Task: estimate the r2SCAN on HSE06 geometries result for a substitutional technetium impurity at the germanium site in tetragonal germanium(IV) oxide (charge -1, spin 1, about D2h symmetry, nucleus: O with 2 Ge at 1.84 Å and 1 Tc at 2.00 Å, 2.0 Å from the atom with the most spin, mean of 2 alike).
Answer: electric quadrupole interaction constant eQV_zz/h of O-17 6.96 MHz and local spin population from Voronoi analysis 0.073 electrons

Task: estimate the PBEsol on r2SCAN geometries result for the recoil ejection of N from the surface of initially bare Mo(110), then modified (added N: 7.2 per nm²) (kick along the outward normal to the N atom, which has 3 N-Mo bonds to the surface and is outermost, 0.84 nm² cell at 0 K) (remark: the same calculation in r2SCAN missed its lab check on differences between elements' cohesive energies).
Answer: unrelaxed removal energy of neutral N (all atoms fixed) 7.19 eV

Q: What does r2SCAN molecular dynamics give for the recoil ejection of HfBr from the surface of reconstructed clean monoclinic HfO2(001) in which each replaced O then gave way to 2 Br, at 0.9 per nm² (one trajectory at a recoil energy of 20.49 eV, collective outward-normal kick to HfBr including bridging ligands, 5 Hf-O and 2 Br-Hf surface bonds, Hf 1.92 Å below the highest atom, 1.06 nm² cell, 0 K, departing species defined as the kicked atoms and any ligands hanging on them, excluding any that split off)?
A: The decelerating force on the departing fragment at 14.5 fs is 4.87 eV/Å, the decelerating force on the departing fragment at 28.95 fs is 4.15 eV/Å, the decelerating force on the departing fragment at 41.56 fs is 3.38 eV/Å, the decelerating force on the departing fragment at 57.33 fs is 3.21 eV/Å, the decelerating force on the departing fragment at 76.38 fs is 6.58 eV/Å and the decelerating force on the departing fragment at 94.59 fs is 3.37 eV/Å.

Task: estimate the r2SCAN+rVV10 result for one H2 molecule in silicon-rich a-SiN:H ([H] = 13 at.%, cell composition Si52N56H16) (static geometry at the minimum-energy site of one simulation cell, centre 2.48 Å from the closest atom of the guest-free glass, closest contact H···H = 2.20 Å) (remark: the glass is a bond-switching model).
Answer: highest harmonic normal-mode frequency of the gas species with the glass network fixed 4320 cm⁻¹, harmonic wavenumber ν̃ of the 2nd highest guest mode in a rigid glass matrix 350 cm⁻¹, ω_harm of the guest (3rd highest mode, fixed host) 260 cm⁻¹, harmonic vibrational frequency of the guest's 4th highest mode with the glass atoms frozen 220 cm⁻¹, harmonic vibrational frequency of the guest's 5th highest mode with the glass atoms frozen 160 cm⁻¹ and harmonic vibrational frequency of the guest's 6th highest mode with the glass atoms frozen 120 cm⁻¹

Q: What does harmonic transition-state theory on r2SCAN+rVV10//rev-vdW-DF2 give for N2H4* dissociating to NH2NH* + H* on Ru(0001) at 1.9 chd/nm² (1.59 nm² cell, chd: 1,3-cyclohexadiene) (remark: the same calculation in rev-vdW-DF2 missed its lab check on clean surfaces' barriers; any barrier to entering the layer is left out)?
A: The log10(reaction probability per collision from the gas) at 300 °C, site blocking by the layer ignored is 0.0.

Q: What does detailed balance with unit sticking on rev-vdW-DF2 give for PF3 adsorbed on RuAl(110) exposing both Al and Ru atoms (remark: this method missed its lab check on binding energies)?
A: The log10 of the rate constant for desorption in s⁻¹ at 200 °C is -4.4, the log10 of the rate constant for desorption in s⁻¹ at 300 °C is -0.8 and the log10 of the rate constant for desorption in s⁻¹ at 400 °C is 1.7.

Q: What does r2SCAN meta-GGA give for V_O + N near the interface of a-HfO2 on a-In3GaZn2O8 (within non-crystalline In3GaZn2O8, 2.9 Å from interface no. 1) (remark: one site in one model; shallow levels aren't counted; the passivant doesn't stay bonded at the defect; includes a wider rearrangement of the stack; a more oxidized form may be more stable; its depth differs with its charge)?
A: The stable charge state at the VBM of amorphous In3GaZn2O8 is 5 e.

Task: estimate the r2SCAN meta-GGA result for a Ga atom (bonded to 4 O at 1.83 to 1.86 Å) (the highest in coupling of 3 such) in amorphous ternary oxide containing gallium and zinc in a mole ratio of 1 to 2 (quenched sample no. 4, free of defects) (remark: such values missed their lab check; a learned potential made the glass).
Answer: C_Q(⁷¹Ga) 18.2 MHz and asymmetry parameter η of the electric field gradient tensor 0.44

Q: What does DFT (PBEsol) give for randomly placed Ge atoms on Al sites in Al3Sc (space group Pm-3m) (5.8 per 100 lattice sites, or 8% of the Al sites)?
A: The RMS atomic displacement from lattice sites is 0.04 angstrom and the largest principal strain against the perfect crystal at equal volume, in any cell, uncertain by up to 2 points is 0.2 %.

Q: What does r2SCAN meta-GGA give for a Zn atom (bonded to 4 O; 2.66 Å from the defect) at interstitial H (charge -1; as a hydroxyl; nearest metals Zn at 2.5 Å, Zn at 2.5 Å, Zn at 2.7 Å, Ga at 2.8 Å and In at 3.1 Å) in amorphous In-Ga-Zn-O (In:Ga:Zn = 1:1:2) (remark: not checked against measurements; a learned potential made the glass; it may ionize in a larger cell; metals trap two of the electrons, and in HSE06 such forms are almost never as stable as charge +1; includes a lasting rearrangement of the glass; without the cell's charged background, about 0.2 eV higher per unit of positive charge; with the core hole its sign may differ)?
A: The initial-state chemical shift of the Zn 1s binding energy from its mean in the defect-free film is -0.20 eV and the Zn 1s binding energy shift in the initial-state approximation, relative to the same atom without the defect is 0.14 eV.

Task: estimate the rev-vdW-DF2 result for the reaction Mo(N(CH3)2)2* → Mo(N(CH3)2)* + N(CH3)2* on Mo/Si-terminated tetragonal MoSi2(110) (remark: this method puts whole depositions too far uphill).
Answer: ΔE_rxn (species adsorbed separately) 0.97 eV

Task: estimate the RPBE on r2SCAN geometries result for solute Y atoms in zirconium(III) nitride (space group Fm-3m, cubic) (chemical potentials bounded by the elemental phases or spontaneous vacancy formation, competing compounds not considered) (remark: the same calculation in r2SCAN missed its lab check).
Answer: Q (V_Zr mechanism, equilibrium, Zr-rich, from the most stable site) 6.03 eV and equilibrium activation energy Q for diffusion via Zr vacancies in the N-rich limit, measured from its lowest-energy site 4.06 eV

Q: What does r2SCAN meta-GGA give for an O atom (bonded to 2 In and 2 Zn; 3.31 Å from the defect) at an O vacancy (charge 0; the missing O was bonded to 1 In and 2 Zn; nearest metals Zn at 1.6 Å, Zn at 1.7 Å, In at 1.8 Å, Zn at 2.8 Å and In at 3.0 Å) in amorphous In-Ga-Zn-O (In:Ga:Zn = 1:1:4) (remark: not checked against measurements; a learned potential made the glass; with the core hole its sign may differ)?
A: The initial-state chemical shift of the O 1s binding energy from its mean in the defect-free film is 0.41 eV and the O 1s binding energy shift in the initial-state approximation, relative to the same atom without the defect is -0.03 eV.

Task: estimate the LAK on r2SCAN geometries result for an O atom (bonded to 1 In and 3 Zn; 3.24 Å from the defect) at an O vacancy with one H 2.8 Å away (charge -1; as H on metal; the missing O was bonded to 3 In; the metals nearest to the vacant site are In at 1.4 Å, Zn at 2.0 Å, Zn at 2.4 Å, In at 2.5 Å and Zn at 3.2 Å) in amorphous ternary oxide containing indium and zinc in a mole ratio of 2 to 1 (remark: such values missed their lab check; a learned potential made the glass; the structure isn't a minimum in HSE06; it may ionize in a larger cell; metals trap two of the electrons, and in HSE06 such forms are almost never as stable as charge +1).
Answer: C_Q(¹⁷O) -3.11 MHz

Q: What does r2SCAN with HSE06 band edges give for arsenic at an interstitial site in ordered Mg0.25Zn0.75Se (space group P-43m, cubic) (ordered compound, μi set to the pure elements) (remark: a lower state may be missing; not checked against measurements)?
A: The midgap formation energy is 2.94 eV and the defect charge state q (EF at midgap) is 1 e.

Task: estimate the r2SCAN-D4/SMD//B3LYP-D4 result for the aqueous cleavage of the Si-O bond of Si(OH)3-OGa(OH)2(H2O) (a cluster model of a silicate of Ga) by water (helped by H3PO4) (3 further explicit waters, etchant at 1 mol/L, associative path) (remark: this method missed its lab check; includes the metal's uptake of water; the metal may hold too few waters; forms with a further bridge, which can be much lower, were left out).
Answer: G(TS1) − ΣG(isolated reactants) at 25 °C (Si–O bond formation and 2 H transfers) 28.4 kJ/mol, relative Gibbs energy of the intermediate adduct (25 °C, separated reactants taken as zero) 9.6 kJ/mol and relative free energy of TS2 at 25 °C (Si-O cleavage, separated reactants taken as zero) 25.8 kJ/mol

Q: What does r2SCAN on r2SCAN+rVV10 geometries give for the reaction S-S + CH3OH → S-OCH3 + H-S of one molecule with one S-S bond in amorphous phase of GeS2 (one 2.06 Å S–S bond picked for a low transition state, attacked S bonded to 1 S and 1 Ge, leaving S bonded to 1 S and 1 Ge at 93° to the bond) (remark: the same calculation in r2SCAN+rVV10 missed its lab check on reaction energies; a learned potential made the glass)?
A: The E(product) − E(empty glass) − E(free molecule) is 1.07 eV.

Task: estimate the PBEsol on HSE06 geometries result for a substitutional cobalt impurity at the lanthanum site in hexagonal lanthanum sesquioxide (space group P-3m1, trigonal) (charge 0, spin 2, about Cs symmetry, nucleus: La with 7 O at 2.36 to 2.73 Å, 3.9 Å from the atom with the most spin, mean of 2 alike).
Answer: local spin population from Voronoi analysis 0.008 electrons

Q: What does harmonic transition-state theory on RPBE//rev-vdW-DF2 give for the reaction CHCH2NH2* → CCH2NH2* + H* on Co/Si-terminated CoSi2(110) (remark: a much lower path may exist)?
A: The log10 of the rate constant of the forward reaction in s⁻¹ at 200 °C is -0.3, the log10 of the rate constant of the forward reaction in s⁻¹ at 300 °C is 2.2, the log10 of the rate constant of the forward reaction in s⁻¹ at 400 °C is 3.9 and the log10(k_rev/s⁻¹) at 300 °C, per site at unit coverages is 7.2.

Task: estimate the r2SCAN meta-GGA result for Al on Ga's site next to a vacancy of O in beta-Ga2O3 (space group C2/m) (on the O site with 3 Ga neighbours at a mean 1.91 Å and the Ga site with 6 O neighbours at a mean 2.00 Å, net spin 0 μB at charge +2 and 1 μB at charge +1, in a metastable form at charge +2) (remark: one charge is never the lowest (negative U); the pair isn't bound at some charges; this method missed its lab check).
Answer: trap level Et − Ev (1+/2+) 2.21 eV and trap depth Ec − Et (1+/2+) 0.81 eV

Q: What does r2SCAN+rVV10 give for the band of the bend of GeH bonded to three Si (2 modes per cell) at the reacting site after the step Si-H* + Hf(NEtMe)4 → Si-Hf(NEtMe)3* + HNEtMe on H/Si0.5Ge0.5(100)-(2×1) with two H per dimer (one on each atom) (computational cell 1.2 nm² in area) (remark: not checked against measurements; one random arrangement of the alloy; the product may have lower forms)?
A: The IR intensity per cell with the field normal to the surface is 0.5 km/mol.

Task: estimate the B3LYP-D4/C-PCM result for the first intermediate in the aqueous cleavage of the Si-Si bond of SiH2-SiH2 in the ring SiH2(SiH2)4 (a cluster model of amorphous silicon) by OH⁻ (3 further explicit waters, etchant at 1 mol/L, associative path; at this point: adduct).
Answer: silicon–silicon separation along the bond to the leaving group 2.352 angstrom, internuclear separation R(Si–O) of the new bond 1.877 angstrom and new bond–leaving group bond angle 96 degrees

Task: estimate the DD-PBE0 on HSE06 geometries result for the complex formed by a substitutional hafnium impurity at the zirconium site and the oxygen self-interstitial in monoclinic zirconium(IV) oxide (charge +1, spin 1/2, about C1 symmetry, nucleus: Zr with 8 O at 2.10 to 2.30 Å, 2.19 Å from the atom with the most spin) (remark: this charge is never the stable one; the isotropic part lacks core polarization).
Answer: Zr-91 spin-dipolar hyperfine constant A_dip (A∥ = A_iso + 2A_dip) -0.27 MHz

Q: What does r2SCAN ΔSCF give for a Hf atom (bonded to 6 O at 2.08 to 2.38 Å; 3.9 Å from the defect's centre; 2.8 Å into the monoclinic HfO2(010) from the electrode's outer plane) at H on O's site (1.8 Å into the monoclinic HfO2(010) from the electrode's outer plane) in a stack of monoclinic-phase HfO2(010) between two Mo(110) electrodes (remark: atoms' shifts narrowly missed their lab check; one small model of the interface; atoms move off their sites; without the defect, a final state screened by an electron from the metal, up to 1 eV under the poorly screened one; a final state screened by an electron from the metal, up to 1 eV under the poorly screened one; the frozen core made Hf's shifts 21% too large in test molecules)?
A: The change in the same atom's Hf 4f binding energy on introducing the defect is -0.45 eV.

Q: What does rev-vdW-DF2 give for AlH3 on the Al-terminated (110) surface of Al3Ta precovered with 17.9 Ta/nm² (slab area 1.4 × 10⁻¹⁴ cm² per cell) (remark: an adsorbed state may be short-lived)?
A: The shortest Al–Ta bond length between adsorbate and surface is 2.68 angstrom, the shortest H–Ta bond length between adsorbate and surface is 1.96 angstrom and the r_max(Al–H), adsorbate-internal bonds is 1.81 angstrom.

Q: What does rev-vdW-DF2 give for the band of the umbrella of CH3 bonded to N (4 modes per cell) at the reacting site before the step N-Hf(NH2)(NMe2)2* + NH3 → N-Hf(NH2)2(NMe2)* + HNMe2 (earlier: Hf(NMe2)4 binds at N-H and loses NMe2 as HNMe2, then NH3 replaces the grafted group's NMe2 with NH2, releasing HNMe2) on (0001)-oriented β-Si3N4 with 6.0 NH2 and 6.0 NH surface species per nm² (computational cell 1.5 nm² in area) (remark: such values missed their lab check in r2SCAN+rVV10)?
A: The intensity-weighted band center in the harmonic approximation is 1398 cm⁻¹.

Q: What does DFT (PBEsol) give for interstitial C at the coincidence interface of C54 TiSi2(001) with bcc Ta(110) (interface of 6:15 surface cells with one solute atom in each 1.18 nm², lattices rotated 10.7° relative to each other, Ta strain components 1.6% and 0.2%, shortest cell edge a and longest c) (remark: the same calculation in r2SCAN missed its lab check; an idealized interface, with no sites tried inside the Ta; on the faces it's nearly two separate defects; the conductor would break within itself first)?
A: The Rice-Wang strengthening energy per solute atom (positive = strengthening, negative = embrittling), solute remaining on the TiSi2 surface is 1.13 eV.

Task: estimate the RPBE//r2SCAN+rVV10 result for the removal of one surface atom as W(g) on tungsten (110) surface, bare before adsorption, with 4.7 × 10¹⁴ I atoms/cm² adsorbed (periodic surface cell, 0.85 nm² in area) (remark: not checked against measurements; an upper bound).
Answer: lowest removal energy found among the sites, with any ligands supplied by the surface 9.00 eV

Q: What does r2SCAN meta-GGA give for an O atom (bonded to 2 In and 1 Ga; 3.20 Å from the defect) at an O vacancy (charge +2; the missing O was bonded to 4 In; nearest metals In at 2.3 Å, In at 2.4 Å, In at 2.6 Å, In at 2.7 Å and Ga at 3.3 Å) in amorphous In-Ga-Zn-O (In:Ga:Zn = 3:2:1) (remark: such values missed their lab check; a learned potential made the glass; the structure isn't a minimum in HSE06)?
A: The C_Q(¹⁷O) is 5.62 MHz and the asymmetry parameter η of the electric field gradient tensor is 0.56.

Task: estimate the r2SCAN meta-GGA result for interstitial carbon near the 4H-SiC(11-20)/SiO2 interface (0.7 Å from interface 2 on the a-SiO2 side, q = +2: 1 C + 1 O neighbours, q = -2: 1 O + 2 Si neighbours) (remark: one site in one model; a metastable level in HSE06; includes a wider rearrangement of the stack; the same calculation in HSE06 missed its lab check).
Answer: Et − Ev (+2/+1), 4H-SiC 1.23 eV and Et − Ev (+1/0), 4H-SiC 0.04 eV

Q: What does r2SCAN ΔSCF give for Al on Hf's site next to Ga on Hf's site in HfZrO4 (space group Pc) (polar orthorhombic phase, Hf and Zr in alternate (001) planes, charge -2, atom: Ga with 6 O at 1.94 to 2.28 Å, part of the defect) (remark: such values missed their lab check, which had only other elements)?
A: The ΔEB(Ga 2p) relative to Ga_Hf (q = -1) is -0.18 eV, the initial-state component of the Ga 2p XPS chemical shift, referenced to gallium substituting for hafnium in the -1 charge state is -0.19 eV and the final-state screening term in ΔEB(Ga 2p) relative to Ga_Hf(q = -1) is 0.01 eV.

Task: estimate the HSE06 on r2SCAN geometries result for an In atom (bonded to 6 O; 2.58 Å from the defect) at interstitial H (charge +1; as a hydroxyl; nearest metals Zn at 2.4 Å, Ga at 2.4 Å, In at 2.6 Å, In at 2.6 Å and In at 2.7 Å) in amorphous In-Ga-Zn-O (In:Ga:Zn = 1:2:1) (remark: such values missed their lab check, which had only other elements; a learned potential made the glass).
Answer: ¹¹⁵In NMR quadrupolar coupling parameter C_Q 200 MHz